crystal	symmetry	system	measured	method	remark	result
NbTi3O8	P2/m, monoclinic	-	-	r²SCAN+rVV10	doubtful	density of states N(E) averaged over approximately E_F ± 0.4 eV 0.309 states/eV per atom
TiHf2NbO8	C2/m, monoclinic	-	-	DFT-PBE	doubtful	density of states N(E) averaged over approximately E_F ± 0.4 eV 0.299 states/eV per atom; spin polarization P close to the Fermi level 63.28 %
CoNiAl2	Imm2	-	-	DFT-PBEsol	-	density of states N(E) averaged over approximately E_F ± 0.4 eV 0.583 states/eV per atom; spin polarization P close to the Fermi level -0.63 %; largest local magnetic moment (spin contribution) 0.349 Bohr magnetons
Mn2CoNi	Pmmm, orthorhombic	+2% biaxial strain in the (001) plane	-	DFT-PBEsol	-	density of states N(E) averaged over approximately E_F ± 0.4 eV 1.300 states/eV per atom; largest local magnetic moment (spin contribution) 2.179 Bohr magnetons; E_strained − E_unstrained 12.16 meV per atom; mean biaxial stress (tension positive) 8.934 GPa
TaW2Mo3C6	P3m1, trigonal	+1.5% biaxial strain in the (0001) plane, other dimensions held	-	DFT (r2SCAN)	-	density of states N(E) averaged over approximately E_F ± 0.4 eV 0.280 states/eV per atom; mean biaxial stress (tension positive) 12.13 GPa
Zr2Pt3S2Se8	P-3m1, trigonal	-	-	GFN1-xTB (tight binding)	doubtful: it relaxed to a cell whose proportions differ from the given one's by over 8%	density of states N(E) averaged over approximately E_F ± 0.4 eV 0.554 states/eV per atom
ReMo3O12	Pm, monoclinic	-	-	DFT-PBE	-	density of states N(E) averaged over approximately E_F ± 0.4 eV 0.112 states/eV per atom
Zr4Co7Ge6	Im-3m	-	-	PW91	-	density of states N(E) averaged over approximately E_F ± 0.4 eV 0.549 states/eV per atom
FeCoNi2	Pmm2	+2.4% biaxial strain in the (010) plane, other dimensions held	-	WC	-	density of states N(E) averaged over approximately E_F ± 0.4 eV 0.840 states/eV per atom; spin polarization P close to the Fermi level -54.59 %; largest local magnetic moment (spin contribution) 2.884 Bohr magnetons
ordered MnGa0.5Al0.5	Pmmm, orthorhombic	spins alternating (100) planes	-	DFT (LDA)	-	density of states N(E) averaged over approximately E_F ± 0.4 eV 0.915 states/eV per atom; largest local magnetic moment (spin contribution) 2.821 Bohr magnetons
Mn3S2Se	I-4m2, tetragonal	spins ferromagnetic	-	DFT (LDA)	doubtful	density of states N(E) averaged over approximately E_F ± 0.4 eV 0.584 states/eV per atom; spin polarization P close to the Fermi level -22.70 %
B2 MnZn	Pm-3m, cubic	-	Mn0.50Zn0.50 (alloy, β1, CsCl type, Pm-3m): ordered moment = 3.4 μB (for Mn, canted, total Mn moment, neutron diffraction)	DFT (LDA)	-	density of states N(E) averaged over approximately E_F ± 0.4 eV 0.768 states/eV per atom; largest local magnetic moment (spin contribution) 2.772 Bohr magnetons